When Al on Si's site next to a vacancy of O in α-quartz SiO2 in P3221 (net spin 1 μB at charge 0 and 0 μB at charge -1) is calculated with HISS (remark: one charge is never the lowest (negative U); such values missed their lab check), the vertical emission energy if radiative (electron capture at charge 0) is 2.33 eV, the vertical photoionization energy (electron release from charge -1) is 6.53 eV, the vertical emission energy if radiative (hole capture at charge -1) is 2.44 eV and the vertical photoionization energy (hole release from charge 0) is 6.64 eV.

When the reaction SiHOC(CH3)(CHC(CH3)(O))* → SiOC(CH3)(CHC(CH3)(O))* + H* on Ru(10-11) is calculated with harmonic transition-state theory on RPBE//rev-vdW-DF2 (remark: the saddle is mainly another motion than the bond's breaking), the log10 of the forward rate constant in s⁻¹ (200 °C) is 12.7, the log10 of the forward rate constant in s⁻¹ (300 °C) is 12.7, the log10 of the forward rate constant in s⁻¹ (400 °C) is 12.8 and the log10 of the backward rate constant in s⁻¹ (300 °C, per site at unit coverages) is 7.8.

When a free-standing (010) film of 10 cation layers cut from θ (C2/m) Al2O3 (indexed on a 11.8 × 2.9 × 5.6 Å cell, with 3 HF taken up on each face per 64 Å² cell) is calculated with LDA on r2SCAN+rVV10 geometries (remark: not checked against measurements; sensitive to the arrangement of H), the magnitude of the difference between its faces' vacuum levels is 0.00 eV.

When the reaction O-H* + (O)2Zr(C5H5)(NMe2)* → (O)3Zr(C5H5)* + HNMe2 (later ligand exchange; following O-H* + ZrCp(NMe2)3 → O-Zr(C5H5)(NMe2)2* + HNMe2 and then O-H* + O-Zr(C5H5)(NMe2)2* → (O)2Zr(C5H5)(NMe2)* + HNMe2; the grafted Zr is bonded to three O of the surface) on hydroxylated monoclinic HfO₂(001) surface bearing 7.6 bridging OH per nm² (1.06 nm² cell) is calculated with r2SCAN+rVV10 (remark: this method missed its lab check on barriers; a higher saddle may lie on the way; the path ends above the lowest product, and the step's own rise may be far lower), the overall barrier (largest rise from any state to a later one, desorption included) is 1.90 eV.

When the etch step (*Si)2(*SiH)Si• + COF2(g) → (*Si)2(*SiH)SiF + COF(g) (the dangling bond taking F from COF2) on Si(100)-(2×1), with one H on each dimer atom (1.18 nm² cell) is calculated with rev-vdW-DF2//r2SCAN+rVV10 (remark: r2SCAN+rVV10 missed its lab check on barriers; semilocal DFT tends to lower or remove radicals' barriers), the activation barrier (from the adsorbed state) is 0.87 eV, the transition-state energy (relative to the separated reactants) is 0.66 eV, the reverse barrier (from the adsorbed products) is 1.34 eV and the overall barrier (largest rise from any state to a later one, desorption included) is 0.87 eV.

We ran DD-PBE0 on HSE06 geometries on the Y(Zr)–Cl(O) pair in m-ZrO₂ (charge -1, spin 1/2, on the O site with 3 Zr at a mean 2.09 Å, about C1 symmetry, nucleus: Zr with 7 O at 2.00 to 2.34 Å, 3.29 Å from the atom with the most spin) (remark: not checked against measurements) and found that its quadrupole coupling eQVzz/h of ⁹¹Zr is 24.3 MHz.

We ran r2SCAN+rVV10 on the band of the Mo-O stretch of O bonded to C and three Mo (the higher in wavenumber of 2 such; one mode per cell) at the reacting site before the step OMe* → H2C=O* + H* (earlier: OMe is adsorbed alone) on pristine Mo(110) (1.1 nm² cell) (remark: such values missed their lab check in r2SCAN+rVV10) and found that its harmonic wavenumber is 383 cm-1 and its harmonic wavenumber with D in place of H is 370 cm-1.

When an unsupported (100) film with a thickness of 1.28 nm, made of NiSi in Pnma, no. 62 (20 atomic layers, both faces Si-terminated and cut 0.87 Å above the next Ni layer, with 5.4 O atoms/nm² adsorbed in an ordered layer on the top face) is calculated with RPBE on rescaled r2SCAN geometries (remark: this method missed its lab check on elements' work functions), the work function (mean of the top and bottom faces) is 5.28 eV.

We ran HSE06 + Boltzmann transport with a constant mean free path on YMg2Cu9 in P63/mmc (r2SCAN structure) (remark: the same calculation in r2SCAN missed its lab check; so anisotropic that a polycrystal's value can lie far from the mean) and found that its apparent carrier density from the size of the mean Hall coefficient at 295 K is 6.93 ×10²² cm⁻³ and its Hall mobility at 295 K per nm of mean free path is 0.664 cm²/(V s).